Computed values

Calculations on a shorted BaTiO3 FeCAP (P4mm phase, (001) orientation) with SrO-terminated SrRuO3(001) on both sides (17 cation planes thick, ending in TiO2, cubic perovskite SrRuO3 strained to fit the film, abrupt single-domain model, with Zr in place of all the outermost cations at its top interface) with r2SCAN+rVV10 (remark: not checked against measurements; a band edge is near the Fermi level in r2SCAN+rVV10, so carriers may spill into the film) yield a difference between the polarities in the two interfaces' mean electron barrier (polarized up minus down) of 0.37 eV. With rev-vdW-DF2, we obtain for a layer of O adatoms on the Al-terminated (110) face of gamma-phase TiAl (1.37 nm² cell) a work function (0.7 per nm²) of 4.23 eV and a mean Bader charge per adsorbate (0.7 per nm²) of -1.62 e. Calculations on vanadium substituting for hafnium in m-HfO2 (net spin 0 μB at charge +1 and 1 μB at charge 0) with r2SCAN meta-GGA (remark: such barriers missed their lab check, and real ones can be far lower) yield a Marcus capture barrier (electron capture at charge +1) of 1.55 eV. With rev-vdW-DF2, we obtain for Mo(NH)(PF3)3 adsorbed on Mo/N-terminated β-Mo2N(001) (remark: some starts fell apart, so it may be short-lived) a net Bader charge on the adsorbate of -1.20 e, a work function change on adsorption (one adsorbate per 1.62 nm²) of 0.60 eV and a highest harmonic wavenumber of the adsorbate of 3393 cm-1. With r2SCAN + defect scattering theory, we obtain for Va_Pt in intermetallic PtAl (space group P213) (remark: not checked against measurements; only the initial slope, as a whole at.% may add far less; spin-orbit coupling would change it) a residual resistivity in the dilute limit of 40.4 μΩ cm per at.%. With optB88-vdW//rev-vdW-DF2, we obtain for Al(CH3CH(CH2)CH3)Cl2 on the Al-terminated Al3Ti(110) surface (remark: the same calculation in rev-vdW-DF2 missed its lab check on binding energies) a harmonic free energy of adsorption at 10 Pa (200 °C) of -0.55 eV, a harmonic free energy of adsorption at 10 Pa (300 °C) of -0.27 eV and a harmonic free energy of adsorption at 10 Pa (400 °C) of 0.00 eV. With r2SCAN+rVV10, we obtain for SiH(NMe2)3 adsorbed on AlN(0001), with NH2 on three in four of the top Al atoms and NH3 on the rest (coverage 1.00 per nm², intact) (remark: the slab has an unscreened polarization field) a shortest nonbonded distance from adsorbate H to surface H of 2.16 Å and a largest change in Si-H bond length on adsorption of -0.010 Å. Calculations on the reaction AlCl3* + pyridine(g) → AlCl3(py)* (py = pyridine) at a top Al atom (originally bonded to 3 O) on bare amorphous Al2O3 surface (1.11 nm² cell) with HSE06-D3(BJ)//r2SCAN+rVV10 (remark: not checked against measurements; a state may be metastable; one patch of a glass that a learned potential made) yield a reaction energy of the ligand's uptake of -1.33 eV. Calculations on the O_i–Si_In pair in c-In2O3 (charge +2, spin 1/2, on the In site with 6 O at a mean 2.19 Å, about C1 symmetry, nucleus: In with 6 O at 2.07 to 2.49 Å, 3.09 Å from the atom with the most spin) with r2SCAN on HSE06 geometries (remark: the isotropic part lacks core polarization) yield an isotropic ¹¹⁵In hyperfine coupling a of -26.2 MHz and an axial ¹¹⁵In hyperfine coupling b (A∥ = a + 2b) of 2.52 MHz. With r2SCAN meta-GGA, we obtain for an O atom (bonded to 3 In and 1 Zn; 3.58 Å from the defect) at an O vacancy (charge 0; the missing O was bonded to 3 In; nearest metals In at 2.0 Å, In at 2.1 Å, In at 2.3 Å, In at 2.9 Å and Zn at 3.2 Å) in amorphous phase of In-Ga-Zn-O with 10:1:1 cation stoichiometry (remark: not checked against measurements; a learned potential made the glass; it may ionize in a larger cell; with the core hole its sign may differ) an initial-state O 1s binding-energy shift (relative to its element's mean in the defect-free film) of 0.24 eV and an initial-state O 1s binding-energy shift (relative to the same atom without the defect) of -0.13 eV. Calculations on the gas-phase dissociation BF3(OMe2)⁺ (in loosely held pieces) → BF3 + Me2O⁺ with ωB97M-V//ωB97X-D3(BJ) (remark: not checked against measurements) yield a dissociation energy at 0 K of 0.15 eV. With PW6B95-D3(BJ)//ωB97X-D3(BJ), we obtain for the gas-phase insertion pathway from GeCl4 + SiF2 to GeCl3SiClF2 a reaction enthalpy at 298 K of -173.8 kJ/mol. With transition-state theory on optB88-vdW//r2SCAN+rVV10, we obtain for the reaction MoO2Cl2 → MoOCl2* + O* at a full inhibitor layer of butylamine (bound by BuNH2 → C4H10N* + ½ H2; 5.9 per nm²), less one molecule per cell, on bare Mo(110) (1.54 nm² cell, gas at 10 Pa) (remark: not checked against measurements; from a constrained structure, not a true saddle; the adsorbed precursor is ionized, so this holds only at about one per cell; the top may be a constrained point on the way into the layer; with estimated vibrations) a Arrhenius activation energy of the reaction from the adsorbed state (400 °C) of 0.28 eV and a log10 of the rate constant of the reaction from the adsorbed state in s⁻¹ (400 °C) of 10.1. With ωB97M-V/SMD//B3LYP-D4, we obtain for the 1st intermediate of Ge-Si cleavage by aq. HF2⁻ (GeHF2-SiH3, cluster model for SiGe) (3 further explicit waters, etchant at 1 mol/L, associative path; at this point: adduct) a Ge-Si Wiberg bond order (bond to the leaving group) of 0.94, an intrinsic atomic orbital charge on the central Ge of 1.12 e and an intrinsic atomic orbital charge on the leaving Si of 0.41 e. With PBEsol ΔSCF on r2SCAN+rVV10 geometries, we obtain for a surface Ga atom (bonded to 3 O, and to F of the adsorbate; 1.1 Å below the adsorbate-free surface's top heavy atom) beside intact adsorbed MoF6 on bare a-InGaZnO4 surface (coverage 0.86 per nm²) (remark: its lab check passed, but had no case like this; one small patch, and a learned potential made the glass; partly dissociated, with a bond stretched by over 18%; a bond of the surface opens) a core-level Ga 2p3/2 binding-energy shift (relative to the substrate's own line) of 1.01 eV. With B2GP-PLYP-D3(BJ)//ωB97X-D3(BJ), we obtain for the gas-phase dissociative ionization e⁻ + Ni(C2Me2)(CO)3 → Ni(C2Me2)(CO)2⁺ + CO + 2 e⁻ (C2Me2: 2-butyne) (remark: not checked against measurements; the double hybrid and the other functionals disagree) a thermochemical threshold energy at 0 K of 9.83 eV. With r2SCAN+rVV10, we obtain for P42/nmc-phase Hf0.5Zr0.5O2 with 6.25% La and 3.12% Ce cation substitution, compensated by vacancies on 1.56% of the O sites (stress-free, one quasi-random Zr15Hf14La2CeO63 cell) (remark: not checked against measurements) a shortest edge of the pseudocubic cell of 5.117 Å, a middle edge of the pseudocubic cell of 5.131 Å and a longest edge of the pseudocubic cell of 5.192 Å. With r2SCAN-D4//ωB97X-D3(BJ), we obtain for the gas-phase dissociative electron attachment e⁻ + MoO2(OMe) → MoO(OMe) + O⁻ (remark: not checked against measurements) a thermochemical threshold energy at 0 K of 5.05 eV. With r2SCAN + T-matrix and Boltzmann transport, we obtain for Ca_Zn in ZnO (zinc oxide) (neutral, averaged over directions) (remark: this method missed its lab check) a lattice thermal conductivity at 300 K (1e17 defects/cm³) of 48.1 W/(m K), a lattice thermal conductivity at 300 K (1e18 defects/cm³) of 47.9 W/(m K), a lattice thermal conductivity at 300 K (1e19 defects/cm³) of 46.2 W/(m K), a lattice thermal conductivity at 300 K (1e20 defects/cm³) of 37.7 W/(m K) and a lattice thermal conductivity at 300 K (1e21 defects/cm³) of 19.3 W/(m K). Calculations on Fe_Si in Si (net spin 3 μB at charge +1 and 4 μB at charge 0) with HISS (remark: a lower electronic state was found; the spin is unsure; this method missed its lab check) yield a transition level above valence band (+1/0) of 0.16 eV and a transition level below conduction band (+1/0) of 1.26 eV. As measured, Si (Fd-3m) has a defect level above the valence band of 0.4 eV (for Fe, donor) and a defect level below the conduction band of 0.75 eV (for Fe, donor, optical absorption or photoconductivity). Calculations on C2H6 on the clean rutile TiO2(110) surface (coverage 0.87 per nm², intact) with HSE06-D3//r2SCAN+rVV10 (remark: depends on the slab's thickness) yield an adsorption energy (negative if bound) of -0.49 eV. With r2SCAN ΔSCF, we obtain for the Si_Zr–N_O pair in baddeleyite (ZrO2) (charge +3, on the O site with 3 Zr at 2.05 to 2.16 Å, atom: Zr with 6 O at 2.03 to 2.23 Å and 1 N at 2.57 Å, 2.2 Å from the defect) (remark: such values missed their lab check, which had only other elements) a core-level Zr 3d binding-energy shift (relative to the perfect crystal) of 0.58 eV, an initial-state part of the Zr 3d shift (relative to the perfect crystal) of 0.65 eV and a final-state (screening) part of the Zr 3d shift (relative to the perfect crystal) of -0.07 eV. Calculations on *CH3CH2CH2CH → *CH3CH2CH2C + *H on RuAl(100) (Al-terminated) with r2SCAN+rVV10//rev-vdW-DF2 (remark: the same calculation in rev-vdW-DF2 missed its lab check) yield an activation barrier from the adsorbed reactant of 1.38 eV. Calculations on an isolated Be⁰–Mg⁰ atom pair (lowest electronic state found, relative to the separate atoms) with scalar-relativistic CCSD(T) (remark: not checked against measurements) yield an interaction energy (0.05 Å apart) of 9945.9 eV, an interaction energy (0.07 Å apart) of 6379.2 eV, an interaction energy (0.1 Å apart) of 3827.6 eV, an interaction energy (0.125 Å apart) of 2698.1 eV, an interaction energy (0.15 Å apart) of 1986.9 eV and an interaction energy (0.2 Å apart) of 1186.0 eV. Calculations on a Zn atom (bonded to 4 O; 3.63 Å from the defect) at interstitial H (charge -1; as a hydroxyl; nearest metals Zn at 2.2 Å, Zn at 2.4 Å, Zn at 2.4 Å, Zn at 2.4 Å and Zn at 2.4 Å) in non-crystalline In-Zn oxide of metal composition In:Zn = 1:3 with r2SCAN meta-GGA (remark: such values missed their lab check; a learned potential made the glass; it may ionize in a larger cell; metals trap two of the electrons, and in HSE06 such forms are almost never as stable as charge +1) yield a quadrupole coupling C_Q of ⁶⁷Zn of 16.2 MHz and a field-gradient asymmetry η of 0.65. Calculations on an In atom (bonded to 6 O at 2.06 to 2.33 Å) (the lower in coupling of 2 such) in amorphous In-Ga-Zn oxide (In:Ga:Zn = 4:1:1) (defect-free, quenched sample 4) with HSE06 on r2SCAN geometries (remark: such values missed their lab check, which had only other elements; a learned potential made the glass) yield a quadrupole coupling C_Q of ¹¹⁵In of -256 MHz. With RPBE//rev-vdW-DF2, we obtain for adsorbed SiHN(CH3)2 on Ni/Si-terminated NiSi(111) (remark: the same calculation in rev-vdW-DF2 missed its lab check) a formation energy (against CH4(g), NH3(g), SiH4(g) and H2(g)) of 1.56 eV. With DD-RSH-CAM, we obtain for Pd_B in hexagonal BN a zero phonon line (hole capture at charge -1) of 3.39 eV, a relaxation energy (hole capture at charge -1) of 0.52 eV, a mean phonon energy (hole capture at charge -1) of 113 meV, a lower bound on the Huang Rhys factor (hole capture at charge -1) of 4.6, a classical barrier to nonradiative capture (hole capture at charge -1) of 3.95 eV and an emission peak if radiative (hole capture at charge -1) of 2.87 eV. Calculations on a C atom (in C3H10NOSi; bonded to 3 H and Si) of the adsorbed product of the step O-SiMe2(NMe2)* + H2O → O-SiMe(NMe2)(OH)* + CH4 (earlier: SiMe2(NMe2)2 binds at O-H and loses NMe2 as HNMe2) on (101)-oriented α-cristobalite SiO2 with a single-silanol surface concentration of 4.9 × 10¹⁴ cm⁻² (coverage 0.61 per nm²) with r2SCAN on r2SCAN+rVV10 geometries (remark: the product may have lower forms) yield a Bader charge of C (ground state) of -0.77 e, a Bader charge of C (with the core hole, counting its charge) of -1.40 e and an adsorbate's gain of Bader electrons with the core hole (which overstates the charge transfer) of 0.08. With r2SCAN ΔSCF, we obtain for an O atom (neighbours Zn at 1.88 Å (which has 3 O), Zn at 1.94 Å (4 O), In at 2.03 Å (6 O); 3.02 Å from the defect) at an O vacancy (charge 0; the missing O was bonded to 1 In and 3 Zn; nearest metals Zn at 1.5 Å, Zn at 1.6 Å, In at 2.0 Å, Zn at 3.1 Å and Ga at 3.6 Å) in amorphous In-Ga-Zn oxide (In:Ga:Zn = 2:1:2) (remark: not checked against measurements; a learned potential made the glass) a core-level O 1s binding-energy shift (relative to its element's mean in the defect-free film) of -0.49 eV. Calculations on gaseous RhCp(CO)(SMe2)⁺ (doublet, cation of: carbonyl(cyclopentadienyl)(dimethyl sulfide)rhodium) with ωB97X-D3(BJ) yield a zero-point energy of 4.690 eV. With r2SCAN meta-GGA, we obtain for Ge (Fd-3m) with Ga on 0.781% of the Ge sites (3.4×10²⁰ cm⁻³) (periodic array of neutral dopants, at the undoped r2SCAN lattice, site symmetry -43m) (remark: not checked against measurements) a mean nearest-neighbor distance of Ga of 2.430 Å, a displacement of Ga from the lattice site of 0.00 Å and a mean nearest-neighbor distance of the replaced atom in the undoped host of 2.458 Å.